Calculated properties

rock-salt CeSb (0 0 1), 6.3 Å film / r²SCAN / work function Φ 3.75 eV
2H-TaS2 (P63/mmc, no. 194), Te_{S} defect, 1 in 16 / DFT-LDA (remark: doubtful: the cells may differ in a second way, such as a distortion that only some of them made, so their differences needn't come from the stated change) / average DOS within approximately ±0.4 eV of the Fermi level 0.628 states/eV per atom